We ran DFT-PBE on a (100) thin film of Tl₂PbSnTe₄ (thickness ≈ 7 Å, indexed as {0001} in the underlying hexagonal cell) and found that its electron work function is 4.3 eV. When a (100) thin film of Y₃Ag₂ (≈8-Å-thick layer) is calculated with DFT (LDA), the calculated VBM–CBM gap is 0.0 eV. We ran DFT (r2SCAN) on NaGa₄(100) [I4/mmm, #139] (film thickness 4.2 Å) and found that its E_surf is 0.7 J m-2. When TiNbGe₄(110) [F222, #22] (film thickness 8.7 Å) is calculated with DFT-PBEsol, the D(E) averaged from about 0.2 eV below to about 0.2 eV above EF is 0.707 states/eV per atom. When a neutral vacancy on the carbon sublattice (next to 6 Nb) in Nb₃WC₄ [Pm3̄m, #221] (32-site supercell) is calculated with DFT-PBEsol, the D(E) averaged from about 0.4 eV below to about 0.4 eV above EF is 0.433 states/eV per atom. When a substitutional cobalt atom in alpha-iron (site fraction 1/32) is calculated with DFT (r2SCAN) (remark: doubtful: it includes the strain energy of another functional's geometry), the substitution energy E_sub is -0.6 eV. When NiAg₃Al₆ [P3̄m1, #164] is calculated with MACE-MPA-0 (machine-learned potential), the E_form is -0.1 eV per atom. We ran DFT-PBE on Sn₂SiGe₃ [Cm, #8] (remark: without LO-TO splitting) and found that its highest phonon wavenumber at q = 0 (without LO–TO splitting) is 356 cm-1. We ran DFT-PBEsol on lithium replacing magnesium (site 3 of 3) in ordered Mg₀.₇₅Zn₀.₂₅O [Pmm2, #25] ((010) biaxial strain ε = +0.75% ({0001} in hexagonal indices), 8.33% Li substitution) and found that its unit cell dimension a is 3.518 angstrom, its b is 4.173 angstrom, its length of lattice vector c is 6.070 angstrom, its ⟨d⟩ from the doped site to its 5 NNs is 2.108 angstrom and its volume change per atom is -0.826 %. We ran DFT-PBEsol on BPC₂(110) [P222₁, #17] (film thickness 11.4 Å) and found that its ionization potential (IP) is 5.0 eV. We ran DFT (r2SCAN) on a neutral vacancy on the chromium sublattice (site 1 of 4) in ordered Cr₂S₁.₅Se₁.₅ [R3, #146] (30-atom host supercell, chemical potentials taken from the elemental phases) and found that its defect formation energy is 4.3 eV. When Cd₂AsCl(112̄0) [P3m1, #156] (film thickness 8.9 Å) is calculated with hybrid DFT (HSE06), the calculated smallest direct gap is 1.437 eV. When Sn₃Ge₂Si(112̄0) [P3m1, #156] (8.6 Å film with H-terminated surfaces) is calculated with DFT-PBE, the CBM depth below vacuum is 3.9 eV. When a (001)-oriented surface of Pt (platinum) [Fm3̄m, #225] (film thickness 7.9 Å) is calculated with PBE+SOC, the D(E) averaged from about 0.2 eV below to about 0.2 eV above EF is 1.722 states/eV per atom. We ran MACE-MPA-0 (machine-learned potential) on ordered Mg₀.₅Zn₀.₅O(112̄0) [P6̄m2, #187] (film thickness 5.3 Å) and found that its E_surf is 1.1 J m-2. When Be₂Ge₂AsP₃ [Pm, #6] is calculated with PET-OMat-S (machine-learned potential), the polycrystalline shear modulus in the Voigt-Reuss-Hill approximation is 53.09 GPa, the E_Hill is 128.5 GPa, the highest Γ-point phonon frequency of the simulation cell is 568.0 cm-1 and the ΔE_mix vs. R3m BeGeAs₂ and R3m BeGeP₂ is 2.658 meV atom⁻¹.